Calculated properties

Formula; Case; Method; Remark; ν̃_harm [cm⁻¹]
amorphous SiO2 with 4.1 OH per nm²; band of the symmetric Si-Cl stretch of Cl bonded to Si (one mode per cell) at the reacting site before the step O-H* + O-SiCl3* → (O)2SiCl2* + HCl (earlier: SiCl4 binds at O-H and loses Cl as HCl), 1.5 nm² cell; rev-vdW-DF2; "such values missed their lab check in r2SCAN+rVV10; one small patch, and a learned potential made the glass; less sure, as it couples to atoms that were held"; 439